Computed values

Ru(acac)2(CO)₂* ⟶ Ru(CH₃C(O)CHC(CH₂)O)(acac)(CO)₂* + H* over Ru(101̄5) at a precoverage of 5.9 Si nm⁻², 1.69 nm² cell, acac: acetylacetonate
functional: RPBE//rev-vdW-DF2
apparent activation barrier, referenced to the gas-phase reactant: 1.58 eV

bond-breaking step MoCl₄* → MoCl₃* + chlorine adatom on molybdenum (110) with a preadsorbed CO density of 10.7 nm⁻², 1.12 nm² cell
functional: rev-vdW-DF2
remark: this method missed its lab check on clean surfaces' barriers; the saddle has no imaginary mode on a rigid slab
apparent activation barrier, referenced to the gas-phase reactant: -0.99 eV

Rh(acac)3* → Rh(CH₃C(O)CHC(CH₂)O)(acac)2* + H* on Al-modified Rh(111) (Al coverage 11.4 nm⁻²), 1.57 nm² cell, acac: acetylacetonate
functional: r²SCAN+rVV10//rev-vdW-DF2
remark: the same calculation in rev-vdW-DF2 missed its lab check on clean surfaces' barriers; the layer has a lower arrangement that the search missed; the surface itself rearranges; the search may have missed a lower arrangement of the layer; the slab's lower magnetic state isn't used
apparent activation barrier, referenced to the gas-phase reactant: -3.28 eV
change in transition-state energy from the clean surface, with both energies relative to the gas: -0.34 eV